{"compound": "MoSi2", "space_group": "#139", "system": "V_Si–F complex, F adjacent to 1 Mo and 4 Si", "method": "RPBE on rescaled r²SCAN geometries", "remark": "not checked against measurements", "Eb of interstitial F to the vacancy (no ZPE, Eb > 0 for attraction) [eV]": 4.05, "Eb(F–vacancy) for interstitial F (positive = bound, incl. r²SCAN ZPE) [eV]": 4.07}